Simulation summary

freestanding (001)-oriented antipolar Pbca Hf0.5Zr0.5O2 thin film with a thickness of 6 cation layers, indexing cell 10.0 × 5.2 × 5.1 Å, alternate-plane Hf/Zr order, substitution per face: 2 × (2 F for one O) per 53 Å² by PBEsol on r2SCAN+rVV10 geometries (remark: not checked against measurements; the bare film is only metastable) => energy change from the bare film (per O replaced by 2 F, taking up HF and giving off H2O, negative if favorable) -2.884 eV